Computed values

## ScZrP₂ (space group R3̄m, #166), (112̄0) facet, 7.4 Å thick film
DFT (PBEsol) results
specific surface energy: 1.7 J/m^2

## InGeTe₂ (space group R3̄m, #166)
DFT (LDA) results
remark: doubtful: it includes the strain energy of another functional's geometry
formation enthalpy: -0.2 eV/atom

## BaMn₂C₂ (space group I4/mmm, #139), (1 0 1) facet, 10.2 Å thick film
DFT (LDA) results
remark: doubtful: it includes the strain energy of another functional's geometry
specific surface energy: 2.0 J/m^2

## Co₂AgCu₂Al₅ (space group Cm, #8), (0 1 0) facet, 4.0 Å thick film
HSE12s results
N(E) within ~0.2 eV of EF: 0.427 states/eV per atom

## ScZrTi2P2 (space group I4mm)
MACE-MPA-0 (machine-learned potential) results
arithmetic mean of the Voigt and Reuss shear moduli: 79.67 GPa
Young's modulus (Voigt–Reuss–Hill average): 201.3 GPa
C11: 203.1 GPa
C12: 115.2 GPa
C13: 91.45 GPa
C33: 276.9 GPa

## ZnC₂O₄ (space group P2₁/c, #14)
HSE06+D3(BJ) results
calculated width of the largest electronic gap close to EF: 5.158 eV
calculated HOMO-LUMO gap: 5.158 eV

## Mg₆SSe₅ (space group C2/m, #12), point defect Sb_S, 1 out of 4
hybrid DFT (HSE06) results
remark: doubtful: a hybrid seldom loses a moment, so this one has probably kept a false state from its start
calculated width of the largest electronic gap close to EF: 1.535 eV
calculated HOMO-LUMO gap: 0.000 eV
total spin moment per cell: 0.000 μB
largest single-site spin moment (m_max): 0.000 μB

## LuFe₄Al₈ (space group I4/mmm, #139), point defect Cᵢ×, 26-atom supercell
DFT (r2SCAN) results
N(E) within ~0.4 eV of EF: 0.439 states/eV per atom
spin polarization P close to the Fermi level: -30.55 %
total spin moment per cell: 11.5 μB
largest single-site spin moment (m_max): 1.892 μB

## K₅AuI₄ (space group I4/mmm, #139)
DFT (LDA) results
electron band mass: 0.59 m_e

## Ag₂PdSnF₈ (space group P1̄, #2), (1 1 0) facet, 11.2 Å thick film
DFT (PBEsol) results
conduction band minimum below the vacuum level: 5.7 eV

## VAlO₃ (space group P2₁/m, #11), (1 0 0) facet, 9.8 Å thick film
hybrid DFT (HSE06) results
remark: not the ground state
average nearest-neighbor distance: 1.817 Å
slab thickness d between the centres of the outermost atoms: 9.025 Å
closest atom–atom distance: 1.723 Å

## Sc4Pt3Ag (space group R-3m), neutral H interstitial, 32-atom cell, from the pure elements
optPBE-vdW results
remark: doubtful: it includes the strain energy of another functional's geometry
formation enthalpy: 0.2 eV

## La3CuSiSe7 (space group P63), Bi substituting for Se (site 2 of 3), 1 in 14
DFT (r2SCAN) results
cell length a: 10.83 Å
c lattice constant: 6.189 Å
average distance from the impurity site to its closest neighbour: 2.608 Å
atomic volume change ΔΩ/Ω0: 2.224 %

## WVS4 (space group Pmma), sheet, 1 layer
BEEF-vdW results
formation enthalpy: -0.8 eV/atom

## Y3Sc2 (space group R-3m), (11-20) surface, 3.4 Å film
DFT (PBEsol) results
N(E) within ~0.2 eV of EF: 2.551 states/eV per atom

## Ge₃O₄ (space group Pbam, #55), (0 1 0) facet, 8.4 Å thick film
DFT (LDA) results
ionization energy: 6.2 eV

## HfGeN₂O (space group Cc, #9), (0 1 0) facet, 9.3 Å thick film
DFT (r2SCAN) results
remark: doubtful: the cells may differ in a second way, such as a distortion that only some of them made, so their differences needn't come from the stated change
conduction band minimum below the vacuum level: 2.5 eV

## MgPtAgGa (space group F4̄3m, #216), (1 1 0) facet, 11.1 Å thick film
MS-PBEl results
remark: doubtful: it includes the strain energy of another functional's geometry
specific surface energy: 0.9 J/m^2

## CdZnS₂ (space group I4̄2d, #122), (1 1 0) facet, 4.0 Å thick film
hybrid DFT (HSE06) results
ionization energy: 6.7 eV

## InAlS₃, point defect Se_S (site 1 of 3) in a sheet, 1 out of 24
HISS results
calculated width of the largest electronic gap close to EF: 3.537 eV
calculated HOMO-LUMO gap: 3.537 eV

## Hf₂Ta₃Ge₄ (space group P2₁/c, #14), point defect Ta_Ge× (next to 1 Ge, 3 Hf and 5 Ta), relative to the pure elements, supercell of 36 atoms
DFT (r2SCAN) results
formation enthalpy: 3.3 eV

## In₃Ga₅P₈ (space group Pmm2, #25), point defect V_In× (site 2 of 2), relative to the pure elements, supercell of 32 atoms
DFT (LDA) results
remark: doubtful: it includes the strain energy of another functional's geometry
formation enthalpy: 3.9 eV

## HfTi₃C₂N₂ (space group P4mm, #99), (1 1 0) facet, 4.4 Å thick film
HISS results
N(E) within ~0.2 eV of EF: 0.238 states/eV per atom

## Al₃PAs₂ (space group P6₃mc, #186), (101̄0) facet, 3.4 Å thick film
DFT (PBEsol) results
ionization energy: 5.7 eV

## Sc₃Ir₃BGe₂ (space group P31m, #157), point defect B_Ge×, relative to the pure elements, supercell of 27 atoms
MACE-MPA-0 (machine-learned potential) results
formation enthalpy: 1.0 eV

## CrN (space group P6₃/mmc, #194), (112̄0) facet, 6.6 Å thick film
DFT (r2SCAN) results
remark: doubtful
magnetization M: 0.5 μB/atom

## YPtZnAl2 (space group I4mm), (100) surface, 6.1 Å film
DFT (r2SCAN) results
E_vac − EF: 4.1 eV

## Ti₄CuBi₂ (space group I4/mcm, #140), (1 0 1) facet, 10.9 Å thick film
DFT (LDA) results
calculated electronic band gap: 0.0 eV

## WCo5 (space group P-62m), (10-10) surface, 15.1 Å film
DFT (PBEsol) results
E_vac − EF: 4.6 eV

## FrMnBr3 (space group P63/mmc), (10-10) surface, 19.8 Å film
DFT (r2SCAN) results
remark: not the ground state
largest single-site spin moment (m_max): 4.602 μB

## LaPd₂Hg₂ (space group Fmmm, #69)
DFT (PBEsol) results
K0: 96 GPa

## Cs₂TaF₂Br₄ (space group C2/m, #12)
DFT (PBEsol) results
formation enthalpy: -2.0 eV/atom